| Crystal | Space group | System | Functional | Calculated band gap [eV] |
|---|---|---|---|---|
| SnHfO3 | R3c | on the lattice of ZnHfO3 | r2SCAN | 2.28 |